| Compound | Symmetry | Functional | Remark | Result |
|---|---|---|---|---|
| InSiS3 | P-31m | PET-OMAD-S+D3(BJ) (machine-learned potential) | - | second-order elastic constant C44 10.33 GPa; Poisson's ratio (Voigt–Reuss–Hill average) 0.267 |
| TiCuGa | #189 | PET-OMat-S (machine-learned potential) | - | second-order elastic constant C44 87.78 GPa; highest zone-center phonon frequency of the computed cell 257.1 cm^-1; Poisson's ratio (Voigt–Reuss–Hill average) 0.292; polycrystalline P-wave velocity 5.452 km s⁻¹; polycrystalline transverse sound velocity 2.953 km s⁻¹; Debye temperature derived from elastic moduli 399.9 K |
| Ti4TaRu3Al2 | #99 | PET-MAD-S 1.6 (machine-learned potential) | doubtful: it relaxed to a cell whose proportions differ from the given one's by over 8% | second-order elastic constant C44 75.76 GPa; Poisson's ratio (Voigt–Reuss–Hill average) 0.320; polycrystalline P-wave velocity 5.501 km s⁻¹; polycrystalline transverse sound velocity 2.828 km s⁻¹; Debye temperature derived from elastic moduli 380.9 K |
| Na2CdTiO4 | I-4 | MACE-MPA-0 (machine-learned potential) | - | second-order elastic constant C44 30.94 GPa; Poisson's ratio (Voigt–Reuss–Hill average) 0.341; polycrystalline P-wave velocity 4.908 km s⁻¹; polycrystalline transverse sound velocity 2.412 km s⁻¹; Debye temperature derived from elastic moduli 322.2 K |
| Al4PAsSb2 | P3m1 | PET-OMAD-S+D3(BJ) (machine-learned potential) | - | second-order elastic constant C44 26.51 GPa; Poisson's ratio (Voigt–Reuss–Hill average) 0.305; empirically predicted hardness HV 4.363 GPa; polycrystalline P-wave velocity 5.151 km s⁻¹; polycrystalline transverse sound velocity 2.726 km s⁻¹; Debye temperature derived from elastic moduli 312.7 K |
| Y2Pt2Pd4B | #139 | MACE-MPA-0 (machine-learned potential) | doubtful: the cell is unstable against strain in DFT | second-order elastic constant C44 43.97 GPa; Poisson's ratio (Voigt–Reuss–Hill average) 0.364 |
| LaZrSbO6 | #149 | MACE-MPA-0 (machine-learned potential) | - | second-order elastic constant C44 48.79 GPa; Poisson's ratio (Voigt–Reuss–Hill average) 0.313; polycrystalline P-wave velocity 5.833 km s⁻¹; polycrystalline transverse sound velocity 3.043 km s⁻¹; Debye temperature derived from elastic moduli 411.8 K |
| BeAg2I4 | I-42m | SevenNet-0 (machine-learned potential) | - | second-order elastic constant C44 7.14 GPa; Poisson's ratio (Voigt–Reuss–Hill average) 0.304; polycrystalline P-wave velocity 1.904 km s⁻¹; polycrystalline transverse sound velocity 1.010 km s⁻¹; Debye temperature derived from elastic moduli 100.4 K |
| CsYCdBr6 | #149 | PET-OMAD-S (machine-learned potential) | - | second-order elastic constant C44 4.79 GPa; Poisson's ratio (Voigt–Reuss–Hill average) 0.347; polycrystalline P-wave velocity 2.278 km s⁻¹; polycrystalline transverse sound velocity 1.103 km s⁻¹; Debye temperature derived from elastic moduli 108.5 K |
| ordered ZnGe0.5Si0.5As2 | #82 | r2SCAN meta-GGA | - | second-order elastic constant C44 60.65 GPa; Poisson's ratio (Voigt–Reuss–Hill average) 0.240; polycrystalline P-wave velocity 5.213 km s⁻¹; polycrystalline transverse sound velocity 3.050 km s⁻¹; Debye temperature derived from elastic moduli 359.6 K |
| Fe2CoNi3 | #164 | MACE-MPA-0 (machine-learned potential) | - | second-order elastic constant C44 72.05 GPa; Poisson's ratio (Voigt–Reuss–Hill average) 0.310; polycrystalline P-wave velocity 5.883 km s⁻¹; polycrystalline transverse sound velocity 3.088 km s⁻¹; Debye temperature derived from elastic moduli 458.6 K |
| TaMoAs2 | #164 | MACE-MPA-0 (machine-learned potential) | - | second-order elastic constant C44 166.7 GPa; Poisson's ratio (Voigt–Reuss–Hill average) 0.264; polycrystalline P-wave velocity 5.448 km s⁻¹; polycrystalline transverse sound velocity 3.083 km s⁻¹; Debye temperature derived from elastic moduli 399.8 K |
| Sc2Te3 | R-3c | PET-OMat-S (machine-learned potential) | - | second-order elastic constant C44 28.36 GPa; Poisson's ratio (Voigt–Reuss–Hill average) 0.301; polycrystalline P-wave velocity 3.910 km s⁻¹; polycrystalline transverse sound velocity 2.084 km s⁻¹; Debye temperature derived from elastic moduli 221.4 K |
| Fe4Pd5 | #139 | MEAM (force field) | doubtful: the cell is unstable against strain in DFT | second-order elastic constant C44 68.94 GPa; Poisson's ratio (Voigt–Reuss–Hill average) 0.378; polycrystalline P-wave velocity 4.758 km s⁻¹; polycrystalline transverse sound velocity 2.106 km s⁻¹; Debye temperature derived from elastic moduli 295.6 K |
| TiCoAl | #194 | SevenNet-l3i5 (machine-learned potential) | - | second-order elastic constant C44 29.48 GPa; Poisson's ratio (Voigt–Reuss–Hill average) 0.385; polycrystalline P-wave velocity 6.388 km s⁻¹; polycrystalline transverse sound velocity 2.758 km s⁻¹; Debye temperature derived from elastic moduli 390.8 K |
| CsPtF6 | R-3m | PET-MAD-S 1.6 (machine-learned potential) | - | second-order elastic constant C44 1.57 GPa; Poisson's ratio (Voigt–Reuss–Hill average) 0.351; polycrystalline P-wave velocity 2.275 km s⁻¹; polycrystalline transverse sound velocity 1.089 km s⁻¹; Debye temperature derived from elastic moduli 138.2 K |
| LiFeHf2O6 | #146 | HSE06 hybrid DFT | - | second-order elastic constant C44 59.40 GPa; largest local spin magnetic moment μ_spin 4.193 μ_B; Poisson's ratio (Voigt–Reuss–Hill average) 0.294; polycrystalline P-wave velocity 5.666 km s⁻¹; polycrystalline transverse sound velocity 3.061 km s⁻¹; Debye temperature derived from elastic moduli 452.2 K |
| TiNbMo4Ru2 | #166 | PET-MAD-S 1.6 (machine-learned potential) | - | second-order elastic constant C44 84.11 GPa; Poisson's ratio (Voigt–Reuss–Hill average) 0.318; polycrystalline P-wave velocity 5.528 km s⁻¹; polycrystalline transverse sound velocity 2.854 km s⁻¹; Debye temperature derived from elastic moduli 382.2 K |
| IrCu3 | #166 | MACE-MPA-0 (machine-learned potential) | - | second-order elastic constant C44 54.01 GPa; Poisson's ratio (Voigt–Reuss–Hill average) 0.332; polycrystalline P-wave velocity 4.570 km s⁻¹; polycrystalline transverse sound velocity 2.295 km s⁻¹; Debye temperature derived from elastic moduli 327.1 K |
| V5Cr4Zn | P4/mmm | MACE-MPA-0 (machine-learned potential) | - | second-order elastic constant C44 59.93 GPa; Poisson's ratio (Voigt–Reuss–Hill average) 0.334 |
| Sc2NbSi2 | #127 | SevenNet-l3i5 (machine-learned potential) | - | second-order elastic constant C44 63.02 GPa; Poisson's ratio (Voigt–Reuss–Hill average) 0.294; polycrystalline P-wave velocity 6.855 km s⁻¹; polycrystalline transverse sound velocity 3.703 km s⁻¹; Debye temperature derived from elastic moduli 467.2 K |
| BaOsFeO6 | P312 | CHGNet 0.3.0 (machine-learned potential) | - | second-order elastic constant C44 22.33 GPa; Poisson's ratio (Voigt–Reuss–Hill average) 0.351; polycrystalline P-wave velocity 3.874 km s⁻¹; polycrystalline transverse sound velocity 1.855 km s⁻¹; Debye temperature derived from elastic moduli 249.0 K |
| TiIrGa5 | P4/mmm | PET-OMat-S (machine-learned potential) | - | second-order elastic constant C44 41.38 GPa; Poisson's ratio (Voigt–Reuss–Hill average) 0.337 |
| Sc2Zn2Al | #127 | PET-OMAD-S (machine-learned potential) | - | second-order elastic constant C44 67.15 GPa; Poisson's ratio (Voigt–Reuss–Hill average) 0.257; polycrystalline P-wave velocity 5.571 km s⁻¹; polycrystalline transverse sound velocity 3.186 km s⁻¹; Debye temperature derived from elastic moduli 401.9 K |